DFT results

| formula | symmetry | theory | result |
|---|---|---|---|
| hexagonal FrUS$_2$ | P6$_3$/mmc, no. 194 | r2SCAN+rVV10 | U local moment 2.55 μ_B |
| monoclinic Cr$_2$PaMoO$_8$ | C2, no. 5 | r2SCAN+U | Pa local moment 0.06 μ_B; Mo local moment 0.69 μ_B |